Computed values

At the HSE06+D3 level, AlCl₃ [R-3, rhombohedral] (under 4.5 GPa) (remark: without LO-TO splitting) shows a highest Γ-point phonon frequency of 469 cm⁻¹. At the DFT-r2SCAN level, Cs3Au3P2 [R-3m] (+2.25% uniaxial strain along [11-20], other dimensions held) (remark: without LO-TO splitting) shows a highest Γ-point phonon frequency of 302 cm⁻¹. According to MACE-MPA-0 (machine-learned potential), ZrTiCu [P4/nmm, tetragonal] (remark: without LO-TO splitting) has a highest Γ-point phonon frequency of 258 cm⁻¹. At the DFT-r2SCAN level, Au₂CdGeSeSTe₂ [Cm, monoclinic] (remark: without LO-TO splitting) shows a highest Γ-point phonon frequency of 308 cm⁻¹. At the PET-OMAD-S (machine-learned potential) level, AuInGe [F-43m] (remark: without LO-TO splitting) shows a highest Γ-point phonon frequency of 135 cm⁻¹. At the PET-OMAD-S (machine-learned potential) level, ordered Sn₀.₄Si₀.₁Ge₀.₅ [R3m, rhombohedral] (remark: without LO-TO splitting) shows a highest Γ-point phonon frequency of 359 cm⁻¹. According to DFT-PBEsol, SrGa₄ [I4/mmm, tetragonal] (remark: without LO-TO splitting) has a highest Γ-point phonon frequency of 226 cm⁻¹. According to SOGGA11, B20 RuSi (uniaxial [110] strain of +0.5%) (remark: without LO-TO splitting) has a highest Γ-point phonon frequency of 436 cm⁻¹. According to SevenNet-l3i5 (machine-learned potential), Sc2O2S [C2/c] (remark: without LO-TO splitting) has a highest Γ-point phonon frequency of 562 cm⁻¹. At the DFT-HSE06 level, ordered Cd₀.₂₅Zn₀.₇₅S₀.₇₅Se₀.₂₅ [R3m, rhombohedral] ([0001]–[11-20] shear strain: +1.5%) (remark: without LO-TO splitting) shows a highest Γ-point phonon frequency of 337 cm⁻¹. At the PET-OMat-S (machine-learned potential) level, ZnRh2 [Fd-3m] (remark: without LO-TO splitting) shows a highest Γ-point phonon frequency of 361 cm⁻¹. According to DFT-PBEsol, Sr₃Ti₂SnO₉ [P-3m1, trigonal] (remark: without LO-TO splitting) has a highest Γ-point phonon frequency of 823 cm⁻¹.